Computed values

DFT-r2SCAN predicts that the (001) facet of NaMn2N3 (Cmc2_1) (remark: on the NaMn2N side of (001), O next to Mn and Na, H to N) has a r2SCAN dissociative adsorption energy of H2O (adjacent fragments) of -1.23 eV.
DFT-r2SCAN predicts that the (110) surface of HfTiN2 (P4/mmm) (remark: on (110), O next to Hf, H to N) has a r2SCAN dissociative adsorption energy of H2O (adjacent fragments) of -1.00 eV.
DFT-r2SCAN gives the (311) surface of MnNi2 (Cmmm) (remark: on (311), next to Mn and Ni) a r2SCAN dissociative adsorption energy of H2O (adjacent fragments) of -1.45 eV.
DFT-r2SCAN gives the (001) facet of CaScSb (I4/mmm) (remark: on (001), next to Ca) a r2SCAN dissociative adsorption energy of H2O (adjacent fragments) of -1.46 eV.
DFT-r2SCAN predicts that the (010) facet of LuIn2 (Cmmm) (remark: on (010), next to Lu) has a r2SCAN dissociative adsorption energy of H2O (adjacent fragments) of -1.57 eV.
DFT-r2SCAN gives the (2-10) facet of Co2Ni13 (P-1) (remark: on (2−10), next to Co and Ni) a r2SCAN dissociative adsorption energy of H2O (adjacent fragments) of -1.05 eV.
DFT-r2SCAN predicts that the (0001) facet of LaNi2Si (R-3m) (remark: on the La side of (0001), next to La) has a r2SCAN dissociative adsorption energy of H2O (adjacent fragments) of -3.49 eV.
DFT-r2SCAN gives the (211) facet of Zr4PtGa (P4/mcc) (remark: on (211), O next to Zr, H to Pt and Zr) a r2SCAN dissociative adsorption energy of H2O (adjacent fragments) of -3.29 eV.
DFT-r2SCAN gives the (100) facet of B1 titanium(IV) carbide (remark: on (100), O next to Ti, H to C) a r2SCAN dissociative adsorption energy of H2O (adjacent fragments) of -0.50 eV.
DFT-r2SCAN predicts that the (010) facet of Hf2TiN2 (C2/m) (remark: on (010), O next to Hf and Ti, H to Hf) has a r2SCAN dissociative adsorption energy of H2O (adjacent fragments) of -3.00 eV.
DFT-r2SCAN gives the (10-14) facet of Ti2CN (R-3m) (remark: on (10−14), O next to Ti, H to C) a r2SCAN dissociative adsorption energy of H2O (adjacent fragments) of -0.61 eV.
DFT-r2SCAN predicts that the (001) facet of TmFe2B2 (I4/mmm) (remark: on (001), O next to Tm, H to B and Tm) has a r2SCAN dissociative adsorption energy of H2O (adjacent fragments) of -2.94 eV.
DFT-r2SCAN predicts that the (0001) facet of Hf3Co8Ga (R3m) (remark: on the Ga side of (0001), next to Co and Hf) has a r2SCAN dissociative adsorption energy of H2O (adjacent fragments) of -1.32 eV.
DFT-r2SCAN predicts that the (100) facet of Zr2TiN (Immm) (remark: on (100), O next to Ti, H to N) has a r2SCAN dissociative adsorption energy of H2O (adjacent fragments) of -1.87 eV.
DFT-r2SCAN predicts that the (010) facet of ScTi4N5 (Immm) (remark: on (010), O next to Sc, H to N) has a r2SCAN dissociative adsorption energy of H2O (adjacent fragments) of -0.81 eV.
DFT-r2SCAN predicts that the (0001) facet of Li5Cu2Ge2 (P-3m1) (remark: on (0001), O next to Li, H to Cu and Ge) has a r2SCAN dissociative adsorption energy of H2O (adjacent fragments) of -0.54 eV.